DFT results

crystal	space group	system	functional	remark	result
wurtzite GaN	P63mc	Mn on Ga's site next to O on N's site, charge +1, spin 2, about Cs symmetry, nucleus: O with 3 Ga at 1.99 to 2.00 Å and 1 Mn at 2.15 Å, part of the defect, 2.15 Å from the atom with the most spin	DD-PBE0 on HSE06 geometries	-	¹⁷O Fermi contact term -12.3 MHz; ¹⁷O dipolar hyperfine coupling T (A∥ = a_iso + 2T) -1.88 MHz; ¹⁷O C_Q 2.32 MHz; spin-up minus spin-down electron count in the atom's Voronoi cell 0.076 electrons
α-quartz SiO2	P3_221, trigonal	nearest-neighbor F_{O}–Zr_{Si} pair, charge 0, spin 1/2, about C1 symmetry, nucleus: O with 2 Si at 1.62 Å, 3.36 Å from the atom with the most spin	r2SCAN on HSE06 geometries	this charge is never the stable one; in a test radical the isotropic part was over 25% off the all-electron value	¹⁷O Fermi contact term -113 MHz; ¹⁷O dipolar hyperfine coupling T (A∥ = a_iso + 2T) -5.07 MHz
monoclinic HfO2	P2_1/c, monoclinic	nearest-neighbor S_{O}–Zr_{Hf} pair, charge +1, spin 1/2, on the O site with 3 Hf at a mean 2.08 Å, about C1 symmetry, nucleus: O with 3 Hf at 2.16 to 2.27 Å and 1 Zr at 2.23 Å, 2.82 Å from the atom with the most spin	DD-PBE0 on HSE06 geometries	this charge is never the stable one	¹⁷O Fermi contact term -17.0 MHz; ¹⁷O dipolar hyperfine coupling T (A∥ = a_iso + 2T) -7.72 MHz; ¹⁷O C_Q -0.54 MHz; spin-up minus spin-down electron count in the atom's Voronoi cell 0.051 electrons
tetragonal SrTiO3	I4/mcm	Al on Ti's site next to F on O's site, charge +1, spin 1/2, on the O site with 4 Sr and 2 Ti at a mean 2.49 Å, about C1 symmetry, nucleus: O with 1 Al at 1.88 Å, 1 Ti at 1.90 Å and 3 Sr at 2.75 to 2.80 Å, 2.71 Å from the atom with the most spin	PBEsol on HSE06 geometries	some of the distortion may be the host's own	¹⁷O Fermi contact term -1.39 MHz; ¹⁷O dipolar hyperfine coupling T (A∥ = a_iso + 2T) -5.15 MHz; ¹⁷O C_Q -0.84 MHz; spin-up minus spin-down electron count in the atom's Voronoi cell 0.032 electrons
α-Al2O3	-	nearest-neighbor Ga_{Al}–V_{O} pair, charge -1, spin 1/2, about C1 symmetry, nucleus: O with 4 Al at 1.85 to 2.02 Å, 2.96 Å from the atom with the most spin	DD-PBE0 on HSE06 geometries	-	¹⁷O Fermi contact term -43.6 MHz; ¹⁷O dipolar hyperfine coupling T (A∥ = a_iso + 2T) -5.83 MHz; ¹⁷O C_Q 2.78 MHz; spin-up minus spin-down electron count in the atom's Voronoi cell 0.045 electrons
Si2N2O	Cmc21	Al on Si's site next to N on O's site, charge 0, spin 1, about C1 symmetry, nucleus: O with 2 Si at 1.62 to 1.63 Å, 5.16 Å from the atom with the most spin	DD-PBE0 on HSE06 geometries	-	¹⁷O Fermi contact term -1.11 MHz; ¹⁷O dipolar hyperfine coupling T (A∥ = a_iso + 2T) -0.23 MHz; ¹⁷O C_Q -5.32 MHz; spin-up minus spin-down electron count in the atom's Voronoi cell 0.002 electrons
ZnO	-	nearest-neighbor Ag_{Zn}–Mg_{Zn} pair, charge 0, spin 1/2, about C1 symmetry, nucleus: O with 3 Zn at 1.94 to 1.99 Å and 1 Ag at 2.08 Å, 2.08 Å from the atom with the most spin	PBEsol on HSE06 geometries	-	¹⁷O Fermi contact term -11.5 MHz; ¹⁷O dipolar hyperfine coupling T (A∥ = a_iso + 2T) -22.4 MHz; ¹⁷O C_Q -1.68 MHz; spin-up minus spin-down electron count in the atom's Voronoi cell 0.141 electrons
hexagonal La2O3	-	nearest-neighbor Si_{La}–O_{i} pair, charge 0, spin 1/2, about C1 symmetry, nucleus: O with 1 Si at 1.65 Å and 3 La at 2.59 to 3.15 Å, part of the defect, 2.2 Å from the atom with the most spin	r2SCAN on HSE06 geometries	this charge is never the stable one; in a test radical the isotropic part was over 25% off the all-electron value	¹⁷O Fermi contact term -85.9 MHz; ¹⁷O dipolar hyperfine coupling T (A∥ = a_iso + 2T) -66.4 MHz